Q: What does r2SCAN give for IrLa3Pd2 (space group Cmmm, no. 65)?
A: The unscreened Drude plasma frequency ħω_p is 3.99 eV, the unscreened plasma energy (minimum over polarisation directions) is 3.71 eV, the lowest plasmon energy ħω_pl is 10.99 eV, the solar absorptivity of the opaque material is 45 %, the visible light transmittance of a 10 nm film is 23 % and the hyperbolic bandwidth is 0.00 eV.

Task: estimate the r2SCAN result for GaPd2Y2 (space group Immm, no. 71).
Answer: unscreened Drude plasma frequency ħω_p 4.19 eV, unscreened plasma energy (minimum over polarisation directions) 2.63 eV, lowest plasmon energy ħω_pl 12.57 eV, −ε1/ε2 at 633 nm 0.50, solar absorptivity of the opaque material 41 % and visible light transmittance of a 10 nm film 38 %

Task: estimate the r2SCAN result for Ge3LaPd (space group I4mm, no. 107).
Answer: unscreened Drude plasma frequency ħω_p 4.83 eV, unscreened plasma energy (minimum over polarisation directions) 2.93 eV, lowest plasmon energy ħω_pl 14.83 eV, −ε1/ε2 at 633 nm 0.10, solar absorptivity of the opaque material 40 % and visible light transmittance of a 10 nm film 19 %

Q: What does r2SCAN give for Al4CoU (space group P-62m, no. 189)?
A: The unscreened Drude plasma frequency ħω_p is 1.57 eV, the unscreened plasma energy (minimum over polarisation directions) is 1.47 eV, the lowest plasmon energy ħω_pl is 16.03 eV, the −ε1/ε2 at 633 nm is 0.04, the solar absorptivity of the opaque material is 40 % and the visible light transmittance of a 10 nm film is 19 %.

Q: What does r2SCAN give for AlCoCrIr (space group F-43m, no. 216)?
A: The unscreened Drude plasma frequency ħω_p is 2.28 eV, the lowest plasmon energy ħω_pl is 18.36 eV, the solar absorptivity of the opaque material is 49 %, the visible light transmittance of a 10 nm film is 18 % and the average interband dielectric loss factor ε″ over the 800–2500 nm band is 24.

Task: estimate the r2SCAN result for HfIrRhSn (space group I-4m2, no. 119).
Answer: unscreened Drude plasma frequency ħω_p 2.19 eV, unscreened plasma energy (minimum over polarisation directions) 1.53 eV, lowest plasmon energy ħω_pl 20.99 eV, solar absorptivity of the opaque material 47 %, visible light transmittance of a 10 nm film 22 % and hyperbolic bandwidth 0.00 eV

Task: estimate the r2SCAN result for Ga5La2Pt3 (space group Ibam, no. 72).
Answer: unscreened Drude plasma frequency ħω_p 2.63 eV, unscreened plasma energy (minimum over polarisation directions) 2.37 eV, lowest plasmon energy ħω_pl 13.76 eV, −ε1/ε2 at 633 nm 0.04, solar absorptivity of the opaque material 44 % and visible light transmittance of a 10 nm film 32 %

Task: estimate the r2SCAN result for Ga2LaNiPt (space group P4/nmm, no. 129).
Answer: unscreened Drude plasma frequency ħω_p 3.91 eV, unscreened plasma energy (minimum over polarisation directions) 2.60 eV, lowest plasmon energy ħω_pl 13.23 eV, −ε1/ε2 at 633 nm 0.10, solar absorptivity of the opaque material 39 % and visible light transmittance of a 10 nm film 27 %

Q: What does r2SCAN give for Ba4PSn (space group P4/mmm, no. 123)?
A: The unscreened Drude plasma frequency ħω_p is 1.54 eV, the unscreened plasma energy (minimum over polarisation directions) is 1.42 eV, the lowest plasmon energy ħω_pl is 8.70 eV, the interband absorption edge is 0.45 eV, the solar absorptivity of the opaque material is 68 % and the visible light transmittance of a 10 nm film is 45 %.

Q: What does r2SCAN give for Al6Ba2Ga3 (space group P-62m, no. 189)?
A: The unscreened Drude plasma frequency ħω_p is 3.39 eV, the unscreened plasma energy (minimum over polarisation directions) is 3.33 eV, the lowest plasmon energy ħω_pl is 12.16 eV, the solar absorptivity of the opaque material is 40 %, the visible light transmittance of a 10 nm film is 14 % and the hyperbolic bandwidth is 0.00 eV.

Task: estimate the r2SCAN+U result for BaCr2O8Sc (space group P-3m1, no. 164).
Answer: unscreened Drude plasma frequency ħω_p 0.82 eV, lowest plasmon energy ħω_pl 0.81 eV, width Δ(ħω) of the transparency band above the plasmon 1.93 eV, solar absorptivity of the opaque material 85 %, visible light transmittance of a 10 nm film 93 % and average interband dielectric loss factor ε″ over the 800–2500 nm band 0.88

Q: What does r2SCAN+rVV10 give for Bi4Pd4Sr3 (space group Immm, no. 71)?
A: The unscreened Drude plasma frequency ħω_p is 3.41 eV, the unscreened plasma energy (minimum over polarisation directions) is 2.69 eV, the lowest plasmon energy ħω_pl is 11.12 eV, the −ε1/ε2 at 633 nm is 0.23, the solar absorptivity of the opaque material is 51 % and the visible light transmittance of a 10 nm film is 50 %.

Task: estimate the r2SCAN+rVV10 result for AlPtSr2 (space group R3m, no. 160).
Answer: unscreened Drude plasma frequency ħω_p 4.15 eV, unscreened plasma energy (minimum over polarisation directions) 3.06 eV, lowest plasmon energy ħω_pl 6.98 eV, −ε1/ε2 at 633 nm 0.85, solar absorptivity of the opaque material 38 % and visible light transmittance of a 10 nm film 51 %

Q: What does r2SCAN give for Y2Pt2In3 (space group C2/m)?
A: The unscreened Drude plasma frequency ħω_p is 4.08 eV, the unscreened plasma energy (minimum over polarisation directions) is 3.76 eV, the lowest plasmon energy ħω_pl is 12.49 eV, the −ε1/ε2 at 633 nm is 0.29, the solar absorptivity of the opaque material is 40 % and the visible light transmittance of a 10 nm film is 29 %.

Task: estimate the r2SCAN+rVV10 result for Ge2La6PS3 (space group C2/m, no. 12).
Answer: unscreened Drude plasma frequency ħω_p 2.74 eV, unscreened plasma energy (minimum over polarisation directions) 2.61 eV, lowest plasmon energy ħω_pl 11.76 eV, solar absorptivity of the opaque material 66 %, visible light transmittance of a 10 nm film 53 % and hyperbolic bandwidth 0.00 eV

Task: estimate the r2SCAN result for Co2HfIn (space group P4/mmm).
Answer: unscreened Drude plasma frequency ħω_p 3.45 eV, unscreened plasma energy (minimum over polarisation directions) 1.84 eV, lowest plasmon energy ħω_pl 12.90 eV, solar absorptivity of the opaque material 50 %, visible light transmittance of a 10 nm film 21 % and hyperbolic bandwidth 0.21 eV

Task: estimate the r2SCAN result for PS2Sc4 (space group Cmcm, no. 63).
Answer: unscreened Drude plasma frequency ħω_p 2.26 eV, unscreened plasma energy (minimum over polarisation directions) 2.11 eV, lowest plasmon energy ħω_pl 18.78 eV, −ε1/ε2 at 633 nm 0.10, solar absorptivity of the opaque material 49 % and visible light transmittance of a 10 nm film 41 %

Task: estimate the r2SCAN result for La2Pd3Si5 (space group Ibam, no. 72).
Answer: unscreened Drude plasma frequency ħω_p 3.34 eV, unscreened plasma energy (minimum over polarisation directions) 2.44 eV, lowest plasmon energy ħω_pl 15.23 eV, solar absorptivity of the opaque material 45 %, visible light transmittance of a 10 nm film 26 % and hyperbolic bandwidth 0.00 eV

Task: estimate the r2SCAN result for MgZnGa (space group Amm2).
Answer: unscreened Drude plasma frequency ħω_p 6.81 eV, unscreened plasma energy (minimum over polarisation directions) 6.43 eV, lowest plasmon energy ħω_pl 12.98 eV, −ε1/ε2 at 633 nm 0.46, solar absorptivity of the opaque material 25 % and visible light transmittance of a 10 nm film 14 %

Task: estimate the r2SCAN result for Ag2AlLa3 (space group P4/mmm, no. 123).
Answer: unscreened Drude plasma frequency ħω_p 3.44 eV, unscreened plasma energy (minimum over polarisation directions) 2.84 eV, lowest plasmon energy ħω_pl 11.15 eV, −ε1/ε2 at 633 nm 0.38, solar absorptivity of the opaque material 40 % and visible light transmittance of a 10 nm film 30 %

Task: estimate the r2SCAN result for Cu2MgY3 (space group P4/mmm, no. 123).
Answer: unscreened Drude plasma frequency ħω_p 3.90 eV, unscreened plasma energy (minimum over polarisation directions) 3.19 eV, lowest plasmon energy ħω_pl 11.99 eV, −ε1/ε2 at 633 nm 0.42, solar absorptivity of the opaque material 40 % and visible light transmittance of a 10 nm film 37 %

Q: What does r2SCAN give for ScHfZr (space group I4mm)?
A: The unscreened Drude plasma frequency ħω_p is 3.60 eV, the unscreened plasma energy (minimum over polarisation directions) is 3.44 eV, the lowest plasmon energy ħω_pl is 15.44 eV, the −ε1/ε2 at 633 nm is 0.20, the solar absorptivity of the opaque material is 39 % and the visible light transmittance of a 10 nm film is 32 %.

Q: What does r2SCAN give for CoFeGa2Rh4 (space group P4/mmm, no. 123)?
A: The unscreened Drude plasma frequency ħω_p is 4.16 eV, the lowest plasmon energy ħω_pl is 17.03 eV, the solar absorptivity of the opaque material is 45 %, the visible light transmittance of a 10 nm film is 18 %, the hyperbolic bandwidth is 0.00 eV and the average interband dielectric loss factor ε″ over the 800–2500 nm band is 22.

Task: estimate the r2SCAN result for Ca2RhAl3 (space group P63/mmc).
Answer: unscreened Drude plasma frequency ħω_p 3.68 eV, unscreened plasma energy (minimum over polarisation directions) 3.22 eV, lowest plasmon energy ħω_pl 13.63 eV, −ε1/ε2 at 633 nm 0.07, solar absorptivity of the opaque material 43 % and visible light transmittance of a 10 nm film 25 %